Computed values

monoclinic SnSe5 [C2/m], silicon on the tin site, 1-in-6 replacement by r2SCAN+D3(BJ) -> substitution energy 0.18 eV
CuPtF6 [R-3], (10-10) surface, 7.2 Å film by r²SCAN -> CBM depth below vacuum 8.33 eV
orthorhombic MgZrNi2 [Amm2], (010) face, 6.7 Å slab by r2SCAN+rVV10 -> work function 3.72 eV
monoclinic Zr4NiS8 [C2/m] by HSE (remark: doubtful: it includes the strain energy of another functional's geometry) -> ΔEf -1.55 eV per atom